Calculated properties

Task: estimate the SCAN result for a neutral Sr vacancy in SrPd4Ag (space group No. 216) (cell size N_atoms = 24).
Answer: density of states N(E) averaged over approximately EF ± 0.4 eV 0.585 states/eV per atom

Q: What does HSE give for the (010) surface of Ge4S2SeTe (space group P21/m) (7.8 Å film)?
A: The E_vac − E_CBM is 3.93 eV.

Task: estimate the SCAN+rVV10 result for Bi substituting for Sn in ZrSnS4 (space group Pmn21) (1 in 4).
Answer: substitution energy 1.29 eV

Q: What does rev-vdW-DF2 give for Sr2Cu4Ga3Sn (space group P-4m2)?
A: The density of states N(E) averaged over approximately EF ± 0.4 eV is 0.462 states/eV per atom.